Simulation summary

[EAM (force field)] Ag2PdAu9 (C2/m): average volume per atom = 16.7 Å³ per atom